DFT results

At the r²SCAN+U level, monoclinic MnCoLa2O6 (C2/m) shows an electron effective mass m* of 1.20 mₑ.

According to r²SCAN+U, monoclinic WMg2Li3O6 (C2/m) has an electron effective mass m* of 4.00 mₑ.

According to r²SCAN, monoclinic ThRbBS4 (P21/m) has an electron effective mass m* of 2.80 mₑ.

According to r²SCAN, triclinic LiSnPO5H (P-1) has an electron effective mass m* of 1.10 mₑ.

At the r²SCAN+rVV10 level, orthorhombic TiTeSe4 (Imma) shows an electron effective mass m* of 0.53 mₑ.

At the r²SCAN level, Ag5VS4Cl2 (Amm2) shows an electron effective mass m* of 0.56 mₑ.

At the r²SCAN level, monoclinic PuThCa2N4 (P2/m) shows an electron effective mass m* of 13.00 mₑ.

At the r²SCAN+rVV10 level, tetragonal SnEu2PbTe4 (P4/mmm) shows an electron effective mass m* of 0.28 mₑ.

At the r²SCAN+rVV10 level, C14H20CoN8O8 (P-1) shows an electron effective mass m* of 21.00 mₑ.

At the r²SCAN+rVV10 level, rhombohedral UBa3KS6 (R-3c) shows an electron effective mass m* of 4.00 mₑ.

According to r²SCAN+rVV10, tetragonal HfTl2Br5Cl (I4mm) has an electron effective mass m* of 1.40 mₑ.

At the r²SCAN level, rhombohedral Sc2Ba9Si6O24 (R-3) shows an electron effective mass m* of 2.90 mₑ.